Simulation summary

We ran rev-vdW-DF2//r2SCAN+rVV10 on the ligand transfer F* + SiCl2(CH3)2 → Cl* + SiFCl(CH3)2, which hands Cl to a top Ti atom (originally bonded to 4 O and 2 F) on fluorinated anatase TiO2(101), with 10.3 F per nm² (1.16 nm² cell) (remark: not checked against measurements; includes a rearrangement after desorption) and found that its ΔE_des of the gaseous product is -0.52 eV.